When polar orthorhombic (Pca21) Hf$_{0.5}$Zr$_{0.5}$O$_{2}$ with Ca on 3.12% of the cation sites and compensating vacancies on 1.56% of the O sites ((111) film at +1% biaxial strain, one quasi-random Zr16Hf15CaO63 cell, uniform polarization reversal with oxygen crossing the cation planes, through Pbcm) is calculated with DFT-PBEsol (remark: the same calculation in r2SCAN+rVV10 missed its lab check; real films switch at far lower fields), the E$_{c}$,int from the path's maximum slope, forward direction is 18.5 MV/cm and the theoretical intrinsic coercivity from the steepest slope of the polarization-reversal path, backward is 17.1 MV/cm.
We ran DFT (LDA) on wurtzite Al$_{0.75}$Sc$_{0.25}$N doped with 16.7% Y on the cation sites ((0001) film at +2% biaxial strain, one quasi-random Al28Sc12Y8N48 cell, uniform polarization reversal through the layered hexagonal structure) (remark: the same calculation in r2SCAN+rVV10 missed its lab check; real films switch at far lower fields) and found that its E$_{c}$,int from the path's maximum slope, forward direction is 11.5 MV/cm and its theoretical intrinsic coercivity from the steepest slope of the polarization-reversal path, backward is 12.0 MV/cm.
We ran DFT-PBEsol on polar orthorhombic (Pca21) HfO2 ((001) film at -3% biaxial strain, uniform polarization reversal with oxygen crossing the cation planes, through Pbcm) (remark: the same calculation in r2SCAN+rVV10 missed its lab check; real films switch at far lower fields) and found that its E$_{c}$,int from the path's maximum slope, forward direction is 18.1 MV/cm and its theoretical intrinsic coercivity from the steepest slope of the polarization-reversal path, backward is 18.0 MV/cm.
When wurtzite Al0.67Sc0.33N with Ca on 8.33% of the cation sites and O on 8.33% of the anion sites (stress-free, one quasi-random Al28Sc16Ca4N44O4 cell, uniform polarization reversal through the layered hexagonal structure) is calculated with r2SCAN+rVV10 (remark: this method missed its lab check; real films switch at far lower fields), the E$_{c}$,int from the path's maximum slope, forward direction is 13.5 MV/cm and the theoretical intrinsic coercivity from the steepest slope of the polarization-reversal path, backward is 12.7 MV/cm.
When polar orthorhombic (Pca21) Hf$_{0.5}$Zr$_{0.5}$O$_{2}$ with Ga on 6.25% of the cation sites and compensating vacancies on 1.56% of the O sites ((111) film at 0% biaxial strain, one quasi-random Hf15Zr15Ga2O63 cell, uniform polarization reversal with the polar and spacer layers swapping roles) is calculated with r2SCAN+rVV10 (remark: this method missed its lab check; real films switch at far lower fields), the E$_{c}$,int from the path's maximum slope, forward direction is 8.5 MV/cm and the theoretical intrinsic coercivity from the steepest slope of the polarization-reversal path, backward is 6.9 MV/cm.
We ran r2SCAN+rVV10 on polar orthorhombic (Pca21) HfO$_{2}$ with Ca on 3.12% of the cation sites and compensating vacancies on 1.56% of the O sites ((001) film at -1% biaxial strain, one quasi-random Hf31CaO63 cell, uniform polarization reversal with oxygen crossing the cation planes, through Pbcm) (remark: this method missed its lab check; real films switch at far lower fields) and found that its E$_{c}$,int from the path's maximum slope, forward direction is 20.7 MV/cm and its theoretical intrinsic coercivity from the steepest slope of the polarization-reversal path, backward is 20.0 MV/cm.
When HfO$_{2}$, polar orthorhombic Pca21 structure, O sublattice 1.56% vacant with no charge compensation ((001) film at +2% biaxial strain, Hf32O63 cell, uniform polarization reversal with the polar and spacer layers swapping roles) is calculated with r2SCAN+rVV10 (remark: this method missed its lab check; the path passes a structure below both polar states; real films switch at far lower fields), the E$_{c}$,int from the path's maximum slope, forward direction is 35.7 MV/cm and the theoretical intrinsic coercivity from the steepest slope of the polarization-reversal path, backward is 28.8 MV/cm.
We ran DFT (LDA) on polar orthorhombic (Pca21) ZrO$_{2}$ with Ba on 3.12% of the cation sites and compensating vacancies on 1.56% of the O sites ((111) film at -3% biaxial strain, one quasi-random Zr31BaO63 cell, uniform polarization reversal with oxygen crossing the cation planes, through Pbcm) (remark: the same calculation in r2SCAN+rVV10 missed its lab check; real films switch at far lower fields) and found that its E$_{c}$,int from the path's maximum slope, forward direction is 13.5 MV/cm and its theoretical intrinsic coercivity from the steepest slope of the polarization-reversal path, backward is 16.6 MV/cm.
We ran DFT (r2SCAN) on Sc,Nb-codoped polar orthorhombic ZrO$_{2}$ (Pca2₁) with 6.25% Sc and 6.25% Nb on the cation sites (stress-free, one quasi-random Zr28Sc2Nb2O64 cell, uniform polarization reversal with the polar and spacer layers swapping roles) (remark: the same calculation in r2SCAN+rVV10 missed its lab check; another path to the same state is lower; real films switch at far lower fields) and found that its E$_{c}$,int from the path's maximum slope, forward direction is 11.8 MV/cm and its theoretical intrinsic coercivity from the steepest slope of the polarization-reversal path, backward is 11.4 MV/cm.
When In,Nb-codoped polar orthorhombic HfO$_{2}$ (Pca2₁) with 6.25% In and 6.25% Nb on the cation sites (stress-free, one quasi-random Hf28In2Nb2O64 cell, uniform polarization reversal through the tetragonal structure) is calculated with DFT (LDA) (remark: the same calculation in r2SCAN+rVV10 missed its lab check; the tetragonal structure is distorted; real films switch at far lower fields), the E$_{c}$,int from the path's maximum slope, forward direction is 18.8 MV/cm and the theoretical intrinsic coercivity from the steepest slope of the polarization-reversal path, backward is 19.4 MV/cm.
We ran DFT (r2SCAN) on Lu,Ta-codoped polar orthorhombic ZrO$_{2}$ (Pca2₁) with 6.25% Lu and 6.25% Ta on the cation sites (stress-free, one quasi-random Zr28Lu2Ta2O64 cell, uniform polarization reversal through the tetragonal structure) (remark: the same calculation in r2SCAN+rVV10 missed its lab check; probably an upper bound; real films switch at far lower fields) and found that its E$_{c}$,int from the path's maximum slope, forward direction is 11.1 MV/cm and its theoretical intrinsic coercivity from the steepest slope of the polarization-reversal path, backward is 9.4 MV/cm.
We ran DFT (r2SCAN) on polar o-HfO$_{2}$ co-doped with cation-site Y (3.12%) and anion-site F (1.56%) (stress-free, one quasi-random Hf31YO63F cell, uniform polarization reversal with the polar and spacer layers swapping roles) (remark: the same calculation in r2SCAN+rVV10 missed its lab check; another path to the same state is lower; real films switch at far lower fields) and found that its E$_{c}$,int from the path's maximum slope, forward direction is 17.8 MV/cm and its theoretical intrinsic coercivity from the steepest slope of the polarization-reversal path, backward is 14.9 MV/cm.
We ran DFT (r2SCAN) on the polar Pca2₁ phase of ZrO$_{2}$ with 12.5 cat.% Y and compensating vacancies on 3.12% of O sites, the Y filling adjacent cation planes perpendicular to b in turn (stress-free, Zr28Y4O62 cell, uniform polarization reversal through the tetragonal structure) (remark: the same calculation in r2SCAN+rVV10 missed its lab check; the polar phase is strongly distorted; includes an atom's hop to another site; real films switch at far lower fields) and found that its E$_{c}$,int from the path's maximum slope, forward direction is 5.5 MV/cm and its theoretical intrinsic coercivity from the steepest slope of the polarization-reversal path, backward is 4.7 MV/cm.
When Y,Ta-codoped polar orthorhombic ZrO$_{2}$ (Pca2₁) with 6.25% Y and 6.25% Ta on the cation sites ((001) film at 0% biaxial strain, one quasi-random Zr28Y2Ta2O64 cell, uniform polarization reversal with oxygen crossing the cation planes, through Pbcm) is calculated with DFT (r2SCAN) (remark: the same calculation in r2SCAN+rVV10 missed its lab check; real films switch at far lower fields), the E$_{c}$,int from the path's maximum slope, forward direction is 15.0 MV/cm and the theoretical intrinsic coercivity from the steepest slope of the polarization-reversal path, backward is 15.1 MV/cm.
When the polar Pca2₁ phase of ZrO$_{2}$ with 6.25 cat.% Ge ((111) film at -2% biaxial strain, one quasi-random Zr30Ge2O64 cell, uniform polarization reversal through the tetragonal structure) is calculated with DFT (LDA) (remark: the same calculation in r2SCAN+rVV10 missed its lab check; real films switch at far lower fields), the E$_{c}$,int from the path's maximum slope, forward direction is 11.8 MV/cm and the theoretical intrinsic coercivity from the steepest slope of the polarization-reversal path, backward is 13.7 MV/cm.
We ran DFT (LDA) on Gd,Ta-codoped polar orthorhombic Hf$_{0.5}$Zr$_{0.5}$O$_{2}$ (Pca2₁) with 3.12% Gd and 3.12% Ta on the cation sites (stress-free, one quasi-random Hf15Zr15GdTaO64 cell, uniform polarization reversal with oxygen crossing the cation planes, through Pbcm) (remark: the same calculation in r2SCAN+rVV10 missed its lab check; real films switch at far lower fields) and found that its E$_{c}$,int from the path's maximum slope, forward direction is 17.3 MV/cm and its theoretical intrinsic coercivity from the steepest slope of the polarization-reversal path, backward is 18.0 MV/cm.
We ran DFT (LDA) on polar orthorhombic (Pca21) Hf$_{0.5}$Zr$_{0.5}$O$_{2}$ with Sc on 6.25% of the cation sites and compensating vacancies on 1.56% of the O sites ((001) film at -3% biaxial strain, one quasi-random Hf15Zr15Sc2O63 cell, uniform polarization reversal with the polar and spacer layers swapping roles) (remark: the same calculation in r2SCAN+rVV10 missed its lab check; real films switch at far lower fields) and found that its E$_{c}$,int from the path's maximum slope, forward direction is 12.2 MV/cm and its theoretical intrinsic coercivity from the steepest slope of the polarization-reversal path, backward is 9.8 MV/cm.
When polar orthorhombic (Pca21) ZrO$_{2}$ with Sc on 6.25% of the cation sites and compensating vacancies on 1.56% of the O sites ((111) film at -3% biaxial strain, one quasi-random Zr30Sc2O63 cell, uniform polarization reversal with the polar and spacer layers swapping roles) is calculated with r2SCAN+rVV10 (remark: this method missed its lab check; real films switch at far lower fields), the E$_{c}$,int from the path's maximum slope, forward direction is 12.0 MV/cm and the theoretical intrinsic coercivity from the steepest slope of the polarization-reversal path, backward is 9.4 MV/cm.
We ran r2SCAN+rVV10 on the noncentrosymmetric orthorhombic Pca2₁ polymorph of ZrO$_{2}$ ((111) film at -1% biaxial strain, uniform polarization reversal with oxygen crossing the cation planes, through Pbcm) (remark: this method missed its lab check; real films switch at far lower fields) and found that its E$_{c}$,int from the path's maximum slope, forward direction is 13.4 MV/cm and its theoretical intrinsic coercivity from the steepest slope of the polarization-reversal path, backward is 13.4 MV/cm.
We ran DFT-PBEsol on polar orthorhombic (Pca21) ZrO$_{2}$ with Sc on 6.25% of the cation sites and compensating vacancies on 1.56% of the O sites (stress-free, one quasi-random Zr30Sc2O63 cell, uniform polarization reversal with oxygen crossing the cation planes, through Pbcm) (remark: the same calculation in r2SCAN+rVV10 missed its lab check; real films switch at far lower fields) and found that its E$_{c}$,int from the path's maximum slope, forward direction is 15.1 MV/cm and its theoretical intrinsic coercivity from the steepest slope of the polarization-reversal path, backward is 14.8 MV/cm.
When polar orthorhombic (Pca21) HfO2 with Gd on 6.25% of the cation sites and Ta on 6.25% of the cation sites (stress-free, one quasi-random Hf28Gd2Ta2O64 cell, uniform polarization reversal through the tetragonal structure) is calculated with DFT (r2SCAN) (remark: the same calculation in r2SCAN+rVV10 missed its lab check; real films switch at far lower fields), the E$_{c}$,int from the path's maximum slope, forward direction is 14.7 MV/cm and the theoretical intrinsic coercivity from the steepest slope of the polarization-reversal path, backward is 15.9 MV/cm.
When polar orthorhombic (Pca21) Hf$_{0.5}$Zr$_{0.5}$O$_{2}$ with Cd on 9.38% of the cation sites and compensating vacancies on 4.69% of the O sites (stress-free, one quasi-random Zr15Hf14Cd3O61 cell, uniform polarization reversal with oxygen crossing the cation planes, through Pbcm) is calculated with DFT-PBEsol (remark: the same calculation in r2SCAN+rVV10 missed its lab check; the polar phase is strongly distorted; a more distorted form of the stress-free polar phase is lower; real films switch at far lower fields), the E$_{c}$,int from the path's maximum slope, forward direction is 19.0 MV/cm and the theoretical intrinsic coercivity from the steepest slope of the polarization-reversal path, backward is 23.2 MV/cm.
When the noncentrosymmetric orthorhombic Pca2₁ polymorph of Hf$_{0.5}$Zr$_{0.5}$O$_{2}$ ((111) film at -3% biaxial strain, one quasi-random Hf16Zr16O64 cell, uniform polarization reversal through the tetragonal structure) is calculated with r2SCAN+rVV10 (remark: this method missed its lab check; the tetragonal structure is distorted; real films switch at far lower fields), the E$_{c}$,int from the path's maximum slope, forward direction is 11.7 MV/cm and the theoretical intrinsic coercivity from the steepest slope of the polarization-reversal path, backward is 10.2 MV/cm.
We ran DFT-PBEsol on polar orthorhombic (Pca21) ZrO2 with Sb on 6.25% of the cation sites and compensating vacancies on 1.56% of the O sites (stress-free, one quasi-random Zr30Sb2O63 cell, uniform polarization reversal through the tetragonal structure) (remark: the same calculation in r2SCAN+rVV10 missed its lab check; real films switch at far lower fields) and found that its E$_{c}$,int from the path's maximum slope, forward direction is 13.5 MV/cm and its theoretical intrinsic coercivity from the steepest slope of the polarization-reversal path, backward is 5.4 MV/cm.